Simulation summary

AmCsI3 (Cmcm, no. 63) by r2SCAN+rVV10 => Am spin moment magnitude (with SOC) 6.55 μ_B, net spin moment μS from a spin-orbit calculation 6.87 μB per formula unit
InCu2La (Pmma, no. 51) by r²SCAN => E_f -0.3 eV atom⁻¹
K2PrZr(PO4)3 (P213) by r²SCAN => EFG Vzz (Zr) -3.98 ×10²¹ V/m², quadrupole asymmetry parameter for zirconium 0.00, size of the Zr NMR quadrupolar coupling CQ 17.0 MHz, Zr NQR frequency ν_NQR (highest line) 5.09 MHz, EFG Vzz (P) -2.03 ×10²¹ V/m², quadrupole asymmetry parameter for phosphorus 0.78
PaPo2 (Immm, no. 71) by r2SCAN+rVV10 => plasma frequency ωp 1.60 eV, RMS Fermi velocity 3.07 ×10⁵ m/s, product of resistivity and mean free path 116 ×10⁻¹⁶ Ω m², ωp,min 0.19 eV, max. plasma freq. 2.72 eV, resistivity–mean free path product along the best axis 49.1 ×10⁻¹⁶ Ω m²